First-principles data

Bis(ethylcyclopentadienyl)ruthenium adsorbed on a full inhibitor layer of 2,2,6,6-tetramethyl-3,5-heptanedione (enol) (bound by Hthd → C11H19O2* + ½ H2; 1.9 per nm²) on clean Ru(0001) surface (1.57 nm² cell) was studied in r2SCAN+rVV10, where its shortest distance from the molecule's H to an inhibitor's H equals 2.22 Å, its height of the precursor's Ru above the undisturbed layer's top heavy atom equals 3.1 Å and its net Bader charge of the adsorbed molecule equals 0.00 e.